Computed values

LiBiZr2O6 (R3) by PBEsol → directionally averaged hole effective mass (harmonic mean) 2.916 m_e
cubic TiAlSnLaO₆ (F4̄3m, no. 216) by PBEsol (remark: doubtful) → directionally averaged hole effective mass (harmonic mean) 0.841 m_e
Sr3ZrTi2O9 (P4/mmm), +2% biaxial strain in the (110) plane, other dimensions held by PBEsol (remark: doubtful) → directionally averaged hole effective mass (harmonic mean) 1.742 m_e
Janus SnSSe, +3.6% uniaxial deformation along [112̄0], cell otherwise fixed by PBE+D3(BJ) → directionally averaged hole effective mass (harmonic mean) 0.664 m_e, E(ε) − E(0) 10.38 meV/atom, longitudinal stress in uniaxial tension (+) or compression (−) 3.592 GPa
orthorhombic ordered Hf₀.₅Zr₀.₅O₂ (Pmmn, no. 59), uniaxial strain ε = -1.6% along [100] by PBEsol (remark: doubtful) → directionally averaged hole effective mass (harmonic mean) 1.152 m_e
rhombohedral ordered Ge₀.₂Si₀.₈ (R3m, no. 160) by PBEsol → directionally averaged hole effective mass (harmonic mean) 0.190 m_e
cubic antiperovskite Na₃OCl by PBE → directionally averaged hole effective mass (harmonic mean) 1.749 m_e
YInB2N4 (Cm) by PBE (remark: doubtful) → directionally averaged hole effective mass (harmonic mean) 1.268 m_e